RPBE ΔSCF on r2SCAN+rVV10 geometries gives an O atom (bonded to H and O, and to Cu of the surface) of intact adsorbed HO2 on pristine copper (111) substrate (coverage 1.14 per nm²) (remark: at best metastable, as a reacted form is lower) an O 1s core-level binding energy (CLBE, Fermi-level reference, aligned to one measured peak) of 531.89 eV.

r2SCAN+rVV10 gives a 4-layer GaSe stack in AbbA BccB CaaC AccA stacking order (sites lettered from the bottom, anions in capitals) (remark: not checked against measurements) a fraction of the CBM state localized on layer 1 from the bottom of 21 %, a fraction of the CBM state localized on layer 2 from the bottom of 33 %, a fraction of the CBM state localized on layer 3 from the bottom of 29 % and a fraction of the CBM state localized on layer 4 from the bottom of 17 %.

r2SCAN on HSE06 geometries predicts that C_N-C_B in c-BN (charge +1, spin 1/2, about Cs symmetry, nucleus: C with 1 C at 1.50 Å and 3 B at 1.59 to 1.72 Å, part of the defect and with the most spin) has a net spin within the atom's Voronoi cell of 0.241 electrons.

HSE06-D3(BJ)//r2SCAN+rVV10 gives the etch step (*C)3Si• + IF5(g) → (*C)3SiF + IF4(g) (the dangling bond taking F from IF5) on 4H-SiC(0001), with one H on each top Si atom (0.98 nm² cell) (remark: not checked against measurements; on the hexagonally stacked one of this polytype's two terraces) a binding energy of the reactant to the surface (negative if bound) of -0.25 eV, a reaction energy ΔEr (free reactants → free products) of -2.62 eV, a final-state energy relative to the separated reactants (products still adsorbed) of -3.00 eV and an energy required to desorb the volatile reaction product of 0.38 eV.

PBEsol on rescaled r2SCAN geometries gives cleavage on the (111) plane of CuBe [#221] (cut between atomic planes 0.77 Å apart, with Cu outermost on one side and Be on the other) (remark: not checked against measurements) an ideal work of separation to form two surfaces relaxed with (1×1) periodicity of 4.72 J/m², an unrelaxed work of separation (both surfaces combined) of 5.16 J/m² and an ideal cleavage strength (rigid separation, estimated at the opening where the r2SCAN stress peaks) of 28.6 GPa.

harmonic transition-state theory on r2SCAN+rVV10//rev-vdW-DF2 gives the surface reaction MoO₂_ads → MoO_ads + O_ads on Mo(110) with 7.1 × 10¹⁴ cm⁻² of preadsorbed C (1.12 nm² cell) (remark: the same calculation in rev-vdW-DF2 missed its lab check on clean surfaces' barriers; the surface itself rearranges; the layer rearranges into a higher form than its reference, and a lower one may exist; the layer rearranges into a lower form than its reference; the layer has a lower arrangement that the search missed; the search may have missed a lower arrangement of the layer; may include a further rebuilding of the surface) a common logarithm of the rate constant of the back reaction in s⁻¹ per site, at 300 °C and unit coverages of -6.2.

harmonic transition-state theory on optB88-vdW//rev-vdW-DF2 gives the reaction N2H4* + CH3O* → CH3OH* + NH2NH* on Hf/N-terminated HfN(100) (remark: the same calculation in rev-vdW-DF2 missed its lab check on barriers) a common logarithm of the rate constant of the back reaction in s⁻¹ per site, at 300 °C and unit coverages of 12.4.

RPBE//rev-vdW-DF2 predicts that SiH₂Cl₂* → SiH₂Cl* + Cl* on CoSi₂(111), Si-terminated, 1.8 PF₃ nm⁻² precoverage (1.12 nm² cell) has a reverse activation barrier from the separately adsorbed products of 1.24 eV and a transition-state energy relative to the gas-phase reactant of 1.13 eV.

r2SCAN ΔSCF on r2SCAN+rVV10 geometries gives a surface Hf atom (bonded to 6 O and H; 1.6 Å below the adsorbate-free surface's top heavy atom) beside the adsorbed product of the step O-SiH2(NHtBu)* + H2O → O-SiH2(OH)* + tBuNH2 (earlier: SiH2(NHtBu)2 binds at O-H and loses NHtBu as tBuNH2) on hydroxylated monoclinic HfO2(-111), with 2.3 terminal OH and 2.3 bridging OH per nm² (coverage 0.76 per nm²) (remark: its lab check passed, but had no case like this; the product may have lower forms; less sure for a transition metal in a compound) a Hf 4f7/2 BE shift from the substrate signal of 0.02 eV, an initial-state part of BE(Hf 4f7/2) − BE(substrate Hf 4f7/2) of -0.07 eV and a final-state contribution to the Hf 4f7/2 core-level shift relative to the substrate peak of 0.09 eV.

transition-state theory on r2SCAN+rVV10 predicts that a single Nb adatom at a close-packed step of Ir(100) (remark: this method missed its lab check on barriers) has a hop frequency per pathway on the terrace at 25 °C of 1.3e-09 s⁻¹, a hop frequency per pathway on the terrace at 100 °C of 2.5e-05 s⁻¹, a hop frequency per pathway on the terrace at 250 °C of 1.9 s⁻¹ and a hop frequency per pathway on the terrace at 400 °C of 980 s⁻¹.

r2SCAN ΔSCF on r2SCAN+rVV10 geometries gives a surface Ti atom (bonded to 5 Si, and to Br of the adsorbate; 0.1 Å above the adsorbate-free surface's top heavy atom) beside adsorbed atomic Br on bare (001) surface of C54-TiSi₂ (coverage 0.64 per nm²) (remark: its lab check passed, but had no case like this; the thin slab distorts; the surface is metastable, as it has a lower form; includes a rearrangement of the slab; its calibration, in a metal, may not carry over; a bond of the surface opens) a Ti 2p3/2 core-level binding energy (CLBE, Fermi-level reference, aligned to one measured peak) of 454.18 eV.

PBEsol ΔSCF on r2SCAN+rVV10 geometries gives an N atom (in a molecule with no bond to the surface; bonded to C and Mo; one of 2 alike) of intact adsorbed Mo(NtBu)2(NMe2)2 on SiO₂(101) (α-cristobalite, single SiOH: 4.9 nm⁻²) (coverage 0.61 per nm²) (remark: not checked against measurements) a core-level N 1s binding-energy shift (relative to N bonded to C and Mo in gaseous Mo(NtBu)2(NMe2)2) of 0.96 eV.

ωB97X-D3(BJ) gives the product complex of the gas-phase ligand exchange Cu(dmap)2 + Zn(C2H5)2 → Cu(C2H5)(dmap) + Zn(C2H5)(dmap) (doublet; dmap: 1-dimethylamino-2-propoxide) a S_rel (298 K, 1 bar, separated reactants as zero) of -198.3 J/(mol K), a bond length d_O–Zn of the additional bond between the two reacting species of 2.02 angstrom, an O-Zn Mayer bond order (extra bond between the reactants) of 0.43, a bond length d_N–Zn of the additional bond between the two reacting species of 2.15 angstrom, a N-Zn Mayer bond order (extra bond between the reactants) of 0.28 and a net Hirshfeld charge on the first reactant moiety of 0.19 e.

ωB97X-D3(BJ) predicts that the transition state of the gas-phase ligand exchange Cu(P(CH3)3)Cp + Al(CH3)3 → Cu(P(CH3)3)(CH3) + Al(CH3)2Cp (singlet path, step 1 of 2) has a Cu-C bond length (bond that breaks during the reaction) of 2.13 angstrom, a Mayer bond order of the Cu–C bond broken in the reaction of 1.09, an Al-C bond length (bond that breaks during the reaction) of 1.99 angstrom, a Mayer bond order of the Al–C bond broken in the reaction of 0.99, a Cu–C separation for the bond created by the reaction of 3.10 angstrom and a Cu-C MBO (bond formed on reaction) of 0.00.

HSE06 ΔSCF on r2SCAN+rVV10 geometries predicts that a surface O atom (bonded to H and Al, and to Si of the adsorbate; donating an H bond to Cl; 0.2 Å above the adsorbate-free surface's top heavy atom) beside reacted SiH2Cl2 (split into ClH2Si (on O) and Cl (on Al)) on hydroxylated α-Al2O3(1-102), with 4.1 terminal OH and 4.1 bridging OH per nm² (coverage 0.82 per nm²) (remark: its lab check passed, but had no case like this; other products may be lower) has an EB(O 1s) (adsorbate-free surface E_vac = 0, calibrated to one experimental line) of 538.52 eV and an O 1s BE shift from the substrate signal of 2.76 eV.

DFT (r2SCAN) gives the recoil ejection of F from the surface of clean W(110) surface after addition of 14.2 F/nm² (kick along the outward normal to the F atom, which has 2 F-W bonds to the surface and is outermost, 0.85 nm² cell at 0 K) a mean fluorine-tungsten bond length to the surface before the kick of 2.09 angstrom, a pre-kick Bader charge of the kicked F of -0.63 e and a mean partial charge from Bader analysis on the tungsten attached to it before momentum transfer of 0.63 e.